First-principles data

## TaRuSb (space group F4̄3m, #216), nitrogen-for-antimony substitution (NSb)
HSE06 results
transition level (4-/3-) above E_v: 1.14 eV
transition level (4-/3-) below E_c: 0.16 eV

## corundum (alumina), defect pair of a lanthanum-for-aluminum substitution and hydrogen in an interstitial position (La_Al–Hᵢ)
r2SCAN results
remark: the host may rearrange around La_Al–H_i(+3)
triple donor level (2+/3+) above E_v: -0.51 eV

## Ti₂SnO₆ (space group P3̄1m, #162), hydrogen in an interstitial position (Hᵢ)
HSE06 results
donor level (0/+) above E_v: 3.47 eV
donor ionization energy (0/+): 0.00 eV

## aluminum tantalate (space group I4₁md, #109), hydrogen in an interstitial position (Hᵢ)
r²SCAN with HSE06 band edges results
donor level (0/+) above E_v: 3.65 eV
donor ionization energy (0/+): 0.63 eV